DFT results

Formula & Symmetry & System & Theory & Result \\
\hline
AsSr & R-3m, rhombohedral & wavelength: 633, thickness: 10 & r2SCAN+rVV10 & least plasma energy over polarisations 0.92 eV; ratio of the second-greatest to the greatest of the three principal plasma energies 0.63; reflectance at 633 nm 42 %; plasmonic quality −ε1/ε2 at 633 nm 0.63; lightness L* 69; redness a* 0.00 \\
SrPtAs & P-6m2 & - & r2SCAN meta-GGA & least plasma energy over polarisations 2.09 eV; share of sunlight that a flat surface absorbs 50 %; plasmonic quality −ε1/ε2 at 633 nm 0.92; reflectance at 633 nm 57 %; transmittance of daylight through a film 10 nm thick 63 % \\
MgPtSn & F-43m & - & r2SCAN meta-GGA & least plasma energy over polarisations 7.36 eV; share of sunlight that a flat surface absorbs 24 %; plasmonic quality −ε1/ε2 at 633 nm 3.04; reflectance at 633 nm 85 %; transmittance of daylight through a film 10 nm thick 61 % \\
NaWO3 & Pm-3m & - & r2SCAN meta-GGA & least plasma energy over polarisations 5.40 eV; share of sunlight that a flat surface absorbs 22 %; plasmonic quality −ε1/ε2 at 633 nm 8.74; reflectance at 633 nm 91 %; transmittance of daylight through a film 10 nm thick 94 %; contrast of the reflectance between polarisations at 633 nm 0 points \\
GeLiMgPd & F-43m, cubic & - & r2SCAN meta-GGA & least plasma energy over polarisations 6.44 eV; share of sunlight that a flat surface absorbs 36 %; plasmonic quality −ε1/ε2 at 633 nm 0.99; reflectance at 633 nm 47 %; transmittance of daylight through a film 10 nm thick 82 %; contrast of the reflectance between polarisations at 633 nm 0 points \\
Ca3SnN & Pnma & wavelength: 633, thickness: 10 & r2SCAN+rVV10 & least plasma energy over polarisations 0.27 eV; ratio of the second-greatest to the greatest of the three principal plasma energies 0.05; width of the clear window above the lowest plasmon 0.01 eV; reflectance at 633 nm 36 %; plasmonic quality −ε1/ε2 at 633 nm 0.00; lightness L* 71 \\
B2Co2La & I4/mmm, tetragonal & wavelength: 633, thickness: 10 & r2SCAN meta-GGA & least plasma energy over polarisations 3.58 eV; reflectance at 633 nm 50 %; plasmonic quality −ε1/ε2 at 633 nm 0.00; lightness L* 74; redness a* 1; yellowness b* 7 \\
GePScZn & P4/nmm, tetragonal & wavelength: 1550, thickness: 10 & DFT (PBEsol) & least plasma energy over polarisations 3.10 eV; reflectance at 1550 nm 69 %; plasmonic quality −ε1/ε2 at 1550 nm 0.24; lightness L* 79; redness a* 1; yellowness b* 0.00 \\
Na3Cu4S4 & P2/m & wavelength: 633, thickness: 10 & DFT (PBEsol) & least plasma energy over polarisations 0.32 eV; width of the clear window above the lowest plasmon 0.00 eV; reflectance at 633 nm 18 %; plasmonic quality −ε1/ε2 at 633 nm 0.00; lightness L* 52; redness a* -2 \\
Al2Pt2Sr & I4/mmm, tetragonal & wavelength: 633, thickness: 10 & DFT (PBEsol) & least plasma energy over polarisations 4.76 eV; reflectance at 633 nm 72 %; plasmonic quality −ε1/ε2 at 633 nm 1.10; lightness L* 86; redness a* -5; yellowness b* 21 \\
Al2LiRh & Fm-3m, cubic & wavelength: 633, thickness: 10 & DFT (PBEsol) & least plasma energy over polarisations 7.18 eV; ratio of the second-greatest to the greatest of the three principal plasma energies 1; reflectance at 633 nm 64 %; plasmonic quality −ε1/ε2 at 633 nm 1.38; lightness L* 68; redness a* 20 \\
Al6Au2Pt & P-3m1, trigonal & - & r2SCAN meta-GGA & least plasma energy over polarisations 6.80 eV; share of sunlight that a flat surface absorbs 23 %; plasmonic quality −ε1/ε2 at 633 nm 3.76; reflectance at 633 nm 87 %; transmittance of daylight through a film 10 nm thick 69 %; contrast of the reflectance between polarisations at 633 nm 2 points \\
Ca2GePt2 & Immm, orthorhombic & wavelength: 633, thickness: 10 & DFT (PBE) & least plasma energy over polarisations 2.09 eV; reflectance at 633 nm 49 %; plasmonic quality −ε1/ε2 at 633 nm 0.00; lightness L* 74; redness a* -1; yellowness b* 8 \\
CaPPt3 & P4/nmm, tetragonal & wavelength: 800, thickness: 10 & DFT (PBEsol) & least plasma energy over polarisations 3.29 eV; reflectance at 800 nm 59 %; plasmonic quality −ε1/ε2 at 800 nm 0.00; lightness L* 81; redness a* -1; yellowness b* 1 \\
hafnium tribromide & P63/mcm, hexagonal & - & r2SCAN meta-GGA & least plasma energy over polarisations 0.51 eV; share of sunlight that a flat surface absorbs 71 %; plasmonic quality −ε1/ε2 at 633 nm 0.00; reflectance at 633 nm 33 %; contrast of the reflectance between polarisations at 633 nm 62 points \\
AcCu3O6Sr2 & C2/m, monoclinic & - & r2SCAN+rVV10 & least plasma energy over polarisations 0.25 eV; share of sunlight that a flat surface absorbs 60 %; plasmonic quality −ε1/ε2 at 633 nm 0.00; reflectance at 633 nm 16 %; transmittance of daylight through a film 10 nm thick 88 %; contrast of the reflectance between polarisations at 633 nm 3 points \\